DFT results

optB86b-vdW gives K$_2$PdTe$_2$ (Immm) a density of 4.57 g/cc and a decomposition energy ΔE$_d$ (compound minus competing phases) of -32 meV/atom.
r²SCAN+U+rVV10 predicts that Be$_3$Cr$_2$F$_{12}$ (R$\bar{3}$) has a density of 3.52 g/cc and a decomposition energy ΔE$_d$ (compound minus competing phases) of 35 meV/atom.
r²SCAN+D4 predicts that arsenolite (As4O6) (Fd-3m) has a density of 3.96 g/cc. In the lab, it shows a density of 3.87 g/cm³ (arsenolite, 298 K, X-ray density).
r²SCAN gives Hf$_3$Zr$_2$CoSn$_3$ (P6$_3$/mcm) a density of 10.13 g/cc, an E$_{coh}$ of 5.48 eV atom⁻¹ and a DOS at E$_F$ of 0.644 per eV per atom.
GGA-PBE predicts that Y$_4$Zr$_3$O$_{12}$ (P$\bar{1}$) has a density of 5.33 g/cc, a decomposition energy ΔE$_d$ (compound minus competing phases) of -29 meV/atom and an E$_{coh}$ of 7.37 eV atom⁻¹.
r²SCAN+U predicts that Zn$_4$FeScO$_7$ (R3m) has a density of 5.20 g/cc and a decomposition energy ΔE$_d$ (compound minus competing phases) of 20 meV/atom.
GGA-PBE predicts that Rb2NaCuCl4 (Fddd) has a density of 2.63 g/cc, a decomposition energy ΔE$_d$ (compound minus competing phases) of 103 meV/atom and an E$_{coh}$ of 2.96 eV atom⁻¹.
r²SCAN gives CsSbBr6 (C2/c) a density of 4.25 g/cc, a decomposition energy ΔE$_d$ (compound minus competing phases) of -28 meV/atom and an E$_{coh}$ of 2.34 eV atom⁻¹.